Q: What does vdW-DF3-opt2 give for a neutral Pd antisite on the Pt site (Pd_Pt) in RhPt3Pd3 (R-3) (28-atom cell, μ_i = μ_i(pure element)) (remark: doubtful: it includes the strain energy of another functional's geometry)?
A: The defect formation energy is 0.1 eV.